DFT results

We ran HSE on Cd<sub>5</sub>MgTe<sub>6</sub> in C222, No. 21 ([010], [001] shear strain component = +1.5%) and found that its lowest Γ-point phonon frequency excluding acoustic modes (imaginary reported as negative) is 37.75 cm^-1.

We ran rev-vdW-DF2 on B2 RuAl in Pm-3m (-1.5% uniaxial strain along [111]) and found that its lowest Γ-point phonon frequency excluding acoustic modes (imaginary reported as negative) is 303.3 cm^-1.

We ran r²SCAN on GeRuTa in P-6m2, No. 187 and found that its lowest Γ-point phonon frequency excluding acoustic modes (imaginary reported as negative) is 115.4 cm^-1, its phonon resistivity ρ<sub>ph</sub> perpendicular to c at T = 300 K is 33.32 μΩ cm, its phonon contribution to the c-axis resistivity at 300 K is 23.25 μΩ cm, its electron-phonon coupling strength λ is 0.774 and its electron mean free path at 300 K is 4.056 nm.

We ran GGA-PBEsol on As<sub>4</sub>CdMgSi<sub>2</sub> in I-4, No. 82 (-1.2% uniaxial deformation along [110]) and found that its lowest Γ-point phonon frequency excluding acoustic modes (imaginary reported as negative) is 54.51 cm^-1.

We ran HISS on Mg<sub>2</sub>Sn<sub>2</sub>Sr in I4/mmm, No. 139 and found that its lowest Γ-point phonon frequency excluding acoustic modes (imaginary reported as negative) is 19.30 cm^-1.

When Mo2ZrCN2 in P3m1 is calculated with GGA-PBEsol, the lowest Γ-point phonon frequency excluding acoustic modes (imaginary reported as negative) is 103.2 cm^-1.

When Rh<sub>2</sub>TaZn in Pmmm, No. 47 is calculated with GGA-PBEsol, the lowest Γ-point phonon frequency excluding acoustic modes (imaginary reported as negative) is 106.9 cm^-1.

We ran HSEsol on Cr3Si-type AsV<sub>3</sub> and found that its lowest Γ-point phonon frequency excluding acoustic modes (imaginary reported as negative) is 151.9 cm^-1.

When LiSbSr in P-6m2, No. 187 (at the lattice parameters of SrLiBi) is calculated with HISS+SOC, the lowest Γ-point phonon frequency excluding acoustic modes (imaginary reported as negative) is 77.28 cm^-1.

When MgZnSi2Sb3P in P1 (+0.8% strain applied along the [001] axis) is calculated with GGA-PBEsol, the lowest Γ-point phonon frequency excluding acoustic modes (imaginary reported as negative) is 52.39 cm^-1.

We ran HSE06+D3(BJ) on F<sub>2</sub>H<sub>4</sub>P<sub>2</sub>Sn in C2/m, No. 12 ((001) in-plane biaxial strain of -3%) and found that its lowest Γ-point phonon frequency excluding acoustic modes (imaginary reported as negative) is 66.70 cm^-1.

When AlOSc<sub>2</sub> in P6<sub>3</sub>/mmc, No. 194 is calculated with GGA-PBEsol, the lowest Γ-point phonon frequency excluding acoustic modes (imaginary reported as negative) is 91.20 cm^-1, the phonon resistivity ρ<sub>ph</sub> perpendicular to c at T = 300 K is 13.29 μΩ cm, the phonon contribution to the c-axis resistivity at 300 K is 58.00 μΩ cm, the electron-phonon coupling strength λ is 0.218 and the electron mean free path at 300 K is 10.30 nm.

We ran GGA-PBEsol on AsB<sub>2</sub>N in I-42d, No. 122 and found that its lowest Γ-point phonon frequency excluding acoustic modes (imaginary reported as negative) is 255.8 cm^-1, its average lattice thermal conductivity at 300 K is 99.08 W/m-K, its κ<sub>L</sub> (⊥ c, 300 K) is 101.0 W/m-K, its c-axis phonon thermal conductivity κ<sub>ph</sub> at T = 300 K is 95.15 W/m-K and its orientation-averaged phonon thermal conductivity at 300 K for isotopically pure material is 101.4 W/m-K.

When SnHfV2S8 in P2/m is calculated with rVV10, the lowest Γ-point phonon frequency excluding acoustic modes (imaginary reported as negative) is -119.0 cm^-1.

We ran GGA-PBEsol on ordered Cd<sub>0.25</sub>Zn<sub>0.75</sub>O in R-3m, No. 166 and found that its lowest Γ-point phonon frequency excluding acoustic modes (imaginary reported as negative) is 79.19 cm^-1.

We ran r²SCAN on Be<sub>2</sub>N<sub>3</sub>P in Cmc2<sub>1</sub>, No. 36 and found that its lowest Γ-point phonon frequency excluding acoustic modes (imaginary reported as negative) is 333.1 cm^-1, its average lattice thermal conductivity at 300 K is 108.2 W/m-K and its orientation-averaged phonon thermal conductivity at 300 K for isotopically pure material is 108.4 W/m-K.